Simulation summary

When a surface O atom (bonded to Si; accepting an H bond from N, accepting an H bond from O; 0.1 Å below the adsorbate-free surface's top heavy atom) beside reacted tBuNH2 (turned into C4H12N (with H from the slab, with no bond to the surface)) on amorphous SiO2 with 4.1 OH groups/nm² (θ = 0.69 nm⁻²) is calculated with r2SCAN ΔSCF on r2SCAN+rVV10 geometries (remark: its lab check passed, but had no case like this; one small patch, and a learned potential made the glass; the surface is metastable, as it has a lower form; other products may be lower), the binding energy Eb of the oxygen 1s level with respect to the vacuum level of the surface without adsorbates (calibrated to one measured line) is 536.20 eV, the O 1s CLS relative to the substrate component is -2.01 eV, the initial-state term of ΔEB(O 1s) relative to the substrate line is -1.75 eV and the final-state relaxation term in BE(O 1s) − BE(substrate O 1s) is -0.26 eV.